Computed values

r²SCAN0 gives LiCa7Mg16F48 in P1 (remark: the magnetic order is undecided) a magnetic moment of 0.0 Bohr magnetons per atom.